{"compound": "beta-gallium sesquioxide", "space_group": "C2/m", "system": "lithium incorporated on the gallium sublattice next to chlorine incorporated on the oxygen sublattice, charge -1, on the Ga site with 4 O at 1.84 to 1.87 Å and the O site with 3 Ga at 1.84 to 1.94 Å, atom: Cl with 1 Li at 2.28 Å, 2 Ga at 2.32 Å and 5 O at 2.90 to 2.95 Å, part of the defect", "method": "PBEsol ΔSCF on r2SCAN geometries", "remark": "such values missed their lab check, which had only other elements", "Cl 2p XPS chemical shift vs. Cl on the O site (q = +1) [eV]": -1.31}